Calculated properties

compound & symmetry & case & theory & result \\
\hline
dicopper antimonide & P4/nmm, tetragonal & -1% uniaxial strain along [110] & DFT (r2SCAN) & electronic density of states near the Fermi level (within about 0.2 eV) 0.272 states/eV per atom; energy relative to the unstrained structure 0.408 meV atom⁻¹; uniaxial stress σ (positive in tension) -0.861 GPa \\
half-Heusler LuPtBi & F-43m & - & DFT (r2SCAN) & electronic density of states near the Fermi level (within about 0.2 eV) 0.046 states/eV per atom \\
ZrTiSi₄ & Amm2, orthorhombic & -3.6% biaxial strain in the (100) plane, other dimensions held & DFT (LDA) & electronic density of states near the Fermi level (within about 0.2 eV) 0.217 states/eV per atom; energy relative to the unstrained structure 42.86 meV atom⁻¹; average in-plane normal stress (+ tensile, − compressive) -13.73 GPa \\
Ni₃TeP₃Cl₃ & R3, rhombohedral & +1.6% uniaxial strain along [0001], other dimensions held & PBE+D3(BJ) & electronic density of states near the Fermi level (within about 0.2 eV) 0.647 states/eV per atom; energy relative to the unstrained structure 0.489 meV atom⁻¹; uniaxial stress σ (positive in tension) 0.651 GPa \\